GFN1-xTB (tight binding) run on Pb₄TeSe₃ [Pm3̄m, #221] finished: energy of mixing from PbSe and PbTe in the Fm-3m structure = 33.23 meV/atom
PBE run on Pb2TeSe [P4/mmm] (remark: doubtful: the cell and its end members may not have kept one structure) finished: energy of mixing from PbSe and PbTe in the Fm-3m structure = 30.98 meV/atom
HSE06 run on Pb4Te3Se [Pm-3m] (remark: doubtful: it includes the strain energy of another functional's geometry) finished: energy of mixing from PbSe and PbTe in the Fm-3m structure = 23.81 meV/atom